[HSE06 hybrid DFT] AuInGeSe2S2 in C2, monoclinic, uniaxially strained by +1.6% along [100]: electron effective mass = 0.17 m_0
[rVV10] Cd3BeSe4 in R3m, rhombohedral: electron effective mass = 0.07 m_0
[SOGGA] LaCdPS in R-3m, rhombohedral: electron effective mass = 0.19 m_0
[TASK] CaAg2S2 in P-3m1, trigonal: electron effective mass = 0.26 m_0